{"formula": "bare, unpassivated (-111) surface of the monoclinic polymorph of HfO2", "case": "Cl atom (in Cl4Nb; bonded to Nb, and to Hf of the surface; one of 3 alike) of reacted NbCl5 (split into Cl4Nb (on Hf and O) and Cl (on Hf)), surface coverage 0.76 nm⁻²", "xc": "r²SCAN on r²SCAN+rVV10 geometries", "remark": "other products may be lower", "ground-state q_Bader(Cl) [e]": -0.65, "Bader charge of Cl with the core hole (hole charge included) [e]": 0.03, "screening electrons gained by the adsorbate with the core hole (Bader count, which overstates charge transfer)": 0.20, "range of initial-state Cl 2p3/2 core-level shifts among like atoms (max − min) [eV]": 0.09}
{"formula": "(2×2)-O_fcc/Ir(111) at θ_O = 0.25", "case": "Cl atom (bonded to Mo, and to Ir of the surface; Cl-Mo 2.54 Å, Cl-surface Ir 2.41 Å) of intact adsorbed MoOCl4, surface coverage 0.98 nm⁻²", "xc": "r²SCAN on r²SCAN+rVV10 geometries", "remark": "at best metastable, as a reacted form is lower", "ground-state q_Bader(Cl) [e]": -0.38, "Bader charge of Cl with the core hole (hole charge included) [e]": 0.03, "screening electrons gained by the adsorbate with the core hole (Bader count, which overstates charge transfer)": 0.71}
{"formula": "bare β-Ga2O3(010)", "case": "Cl atom (bonded to Ga of the surface; accepting an H bond from O) of reacted HCl (split into Cl (on Ga) and H (on O)), coverage 0.73 per nm²", "xc": "r²SCAN on r²SCAN+rVV10 geometries", "remark": "the surface is metastable, as it has a lower form; other products may be lower", "ground-state q_Bader(Cl) [e]": -0.57, "Bader charge of Cl with the core hole (hole charge included) [e]": 0.12, "screening electrons gained by the adsorbate with the core hole (Bader count, which overstates charge transfer)": 0.31}
{"formula": "bare monoclinic ZrO2(-111)", "case": "Cl atom (bonded to Si, and to Zr of the surface; one of 2 alike) of intact adsorbed SiCl4, coverage 0.75 per nm²", "xc": "r²SCAN on r²SCAN+rVV10 geometries", "remark": "at best metastable, as a reacted form is lower", "ground-state q_Bader(Cl) [e]": -0.74, "Bader charge of Cl with the core hole (hole charge included) [e]": -0.02, "screening electrons gained by the adsorbate with the core hole (Bader count, which overstates charge transfer)": 0.17, "range of initial-state Cl 2p3/2 core-level shifts among like atoms (max − min) [eV]": 0.14}
{"formula": "pristine C54 TiSi2(001)", "case": "Cl atom (in Cl3W; bonded to W) of reacted WCl6 (split into Cl3W (on Si and Ti) and 3 × Cl (on Ti)), surface coverage 0.64 nm⁻²", "xc": "r²SCAN on r²SCAN+rVV10 geometries", "remark": "the thin slab distorts; the surface is metastable, as it has a lower form; other products may be lower; a charge-transfer final state, so the main line may lie higher", "Bader charge of Cl with the core hole (hole charge included) [e]": 0.03, "screening electrons gained by the adsorbate with the core hole (Bader count, which overstates charge transfer)": 0.91}